Computed values

## molybdenum arsenide (MoAs) (space group P63/mmc), Sb on the Mo site (SbMo) (site 2 of 2), 1 in 16
r²SCAN results
DOS within ~0.4 eV of EF: 0.448 states/eV per atom